Calculated properties

At the r²SCAN on a learned potential's paths level, lanthanum vacancy diffusion in lanthanum palladium arsenide LaPdAs (P6_3/mmc, No. 194) (path: the easiest that leads in all three directions) shows a migration barrier in all three directions of 3.43 eV.
According to r²SCAN on a learned potential's paths, oxygen vacancy diffusion in hafnium zirconium oxide Hf3ZrO8 (P1, No. 1) (ion charge: -2, path: the easiest that leads in all three directions) has a migration barrier in all three directions of 0.91 eV.
According to r²SCAN on a learned potential's paths, interstitial copper (Cu_i) diffusion in enargite (AsCu3S4) (ion charge: 1, path: the easiest that leads in all three directions) has a migration barrier in all three directions of 0.22 eV.
According to r²SCAN+rVV10 on a learned potential's paths, oxygen vacancy diffusion in lead titanium oxide Pb2Ti3O8 (C2/m, No. 12) (ion charge: -2, path: the easiest that leads in all three directions) has a migration barrier in all three directions of 2.21 eV.